Calculated properties

Crystal  Space group  Case  Theory  Remark  Surface energy γ [J/m^2]
hexagonal GaOTi2  P63/mmc  (10-11) slab  DFT-PBEsol  -  1.52
monoclinic Ag3Sn2Te4  C2/c  (010) slab  r2SCAN+rVV10  -  0.39
monoclinic Ag2MgS4Si  Pc  (032) slab  DFT-r2SCAN  perhaps lowered by a distortion  0.41
orthorhombic AsBaKO4  Pnma  (101) slab  r2SCAN+rVV10  -  0.65
Ag3NSeO3  R3c  (10-11) surface  DFT-r2SCAN  -  0.50
triclinic Ag8Hg3Se16Sn4W  P1  (111) slab  r2SCAN+rVV10  -  0.31
Cd3TeSe2  Imm2  (010) surface  DFT-r2SCAN  -  0.32
half-Heusler BiPdY  F-43m  (110) slab  DFT-r2SCAN  -  1.12